r2SCAN+rVV10 predicts that a surface O atom (bonded to 5 Mg, and to Si of the adsorbate; 0.2 Å above the adsorbate-free surface's top heavy atom) beside intact adsorbed SiF4 on bare, unpassivated (100) MgO (θ = 0.71 nm⁻²) has a shortest O–Mg bond of 2.24 Å, a max. O-Mg bond distance of 2.31 Å and a d(O–Si_ads) of 1.64 Å.